Simulation summary

K2Pb2Te2Se (C2/m) was studied in r2SCAN+rVV10, where its effective mass of holes at 19° to the bc-plane normal equals 0.18 m_e, its b-axis hole effective mass equals 0.88 m_e and its hole effective mass at 19 degrees from the crystallographic c direction equals 1.9 m_e.
C6H6KLiO7 (P-1) was studied in r2SCAN+rVV10, where its hole effective mass at 10 degrees from the crystallographic c direction equals 7.1 m_e, its m* of holes at 20° from the a-axis equals 27 m_e and its hole effective mass mh* at 21° from the b* axis equals 46 m_e.
Within r²SCAN, SrGa2O(BO3)2 (R32) is found to have a hole effective mass in the ab plane of 42 m_e and a hole mass parallel to the c-axis of 14 m_e.
Within r²SCAN, Rb2CaSnO4 (I-4) is found to have a hole effective mass in the ab plane of 4.9 m_e and a hole mass parallel to the c-axis of 16 m_e.
Within r2SCAN+rVV10, Hf2Se3S (P-3m1) is found to have a hole effective mass in the ab plane of 0.61 m_e and a hole mass parallel to the c-axis of 0.39 m_e.
Rb3AlF6 (C2/m) was studied in r²SCAN, where its m* of holes at 5° from the a-axis equals 20 m_e, its effective mass of holes at 5° to the ab-plane normal equals 23 m_e and its b-axis hole effective mass equals 38 m_e.
Within r2SCAN+rVV10, Hg2SIBr (C2/m) is found to have a b-axis hole effective mass of 0.54 m_e and an effective hole mass parallel to a of 7.2 m_e.
Within r2SCAN+rVV10, NaAg2HfF8 (P2/m) is found to have a b-axis hole effective mass of 23 m_e and a [101] hole mass of 40 m_e.
Within r²SCAN, Li2SrPbO4 (I-42m) is found to have a hole effective mass in the ab plane of 2.3 m_e and a hole mass parallel to the c-axis of 5.9 m_e.
K2AgAs (Cmcm) was studied in r2SCAN+rVV10, where its hole mass parallel to the c-axis equals 2.4 m_e, its b-axis hole effective mass equals 2.6 m_e and its effective hole mass parallel to a equals 4.0 m_e.
Ca3Mn2O8 (R-3m) was studied in r2SCAN+U, where its hole effective mass in the ab plane equals 3.3 m_e.
Na2PbCeSe4 (P2/m) was studied in r2SCAN+rVV10, where its effective mass of holes at 3° to the ab-plane normal equals 0.51 m_e, its b-axis hole effective mass equals 1.9 m_e and its m* of holes at 3° from the a-axis equals 3.6 m_e.
Li3Cr2PuS6 (C2/m) was studied in r²SCAN, where its m* of holes at 12° from the a-axis equals 1.7 m_e, its effective mass of holes at 12° to the ab-plane normal equals 2.7 m_e and its b-axis hole effective mass equals 4.3 m_e.
Within r²SCAN, PbCdZnF6 (P-31c) is found to have a hole effective mass in the ab plane of 1.5 m_e and a hole mass parallel to the c-axis of 1.1 m_e.
AgScS2 (P-3m1) was studied in r²SCAN, where its hole effective mass in the ab plane equals 0.44 m_e and its hole mass parallel to the c-axis equals 0.60 m_e.
Within r²SCAN, TmAc2ScS6 (P2_1/c) is found to have an effective mass of holes at 7° to the ab-plane normal of 0.33 m_e, a b-axis hole effective mass of 1.2 m_e and a m* of holes at 7° from the a-axis of 1.3 m_e.
Within r²SCAN, Ca2Rh3O8 (C2/m) is found to have a b-axis hole effective mass of 2.6 m_e, a m* of holes at 9° from the a-axis of 5.8 m_e and an effective mass of holes at 9° to the ab-plane normal of 6.1 m_e.
Within r2SCAN+U, V(PO4)(OH) (P-1) is found to have an effective mass of holes at 26° to the bc-plane normal of 2.5 m_e, an effective mass of holes at an angle of 9° to [10−1] of 4.7 m_e and a hole effective mass mh* at 6° from the b* axis of 16 m_e.
ScPuO4 (R-3m) was studied in r²SCAN, where its hole effective mass in the ab plane equals 2.8 m_e and its hole mass parallel to the c-axis equals 1.8 m_e.
CaCoRuO6 (P312) was studied in r2SCAN+U, where its hole effective mass in the ab plane equals 8.7 m_e and its hole mass parallel to the c-axis equals 2.3 m_e.
C7H6ClN5Zn (P21/c) was studied in r2SCAN+rVV10, where its b-axis hole effective mass equals 28 m_e, its hole effective mass at 10 degrees from the crystallographic c direction equals 30 m_e and its effective mass of holes at 10° to the bc-plane normal equals 47 m_e.
Within r2SCAN+rVV10, platinum(IV) selenide (R-3m) is found to have a hole effective mass in the ab plane of 1.4 m_e and a hole mass parallel to the c-axis of 0.41 m_e.
Within r²SCAN, CuZrS3 (P21/m) is found to have a hole effective mass at 12 degrees from the crystallographic c direction of 0.50 m_e, a b-axis hole effective mass of 0.80 m_e and an effective mass of holes at 12° to the bc-plane normal of 2.2 m_e.
Within r2SCAN+rVV10, PaSbS4 (C2/m) is found to have a hole effective mass at 12 degrees from the crystallographic c direction of 0.38 m_e, a b-axis hole effective mass of 0.97 m_e and an effective mass of holes at 12° to the bc-plane normal of 2.2 m_e.